Q: What does r2SCAN+U, with HSE06's ε∞ give for Al<sub>19</sub>CrO<sub>30</sub> [P1]?
A: The total (electronic + ionic) dielectric constant is 10.0.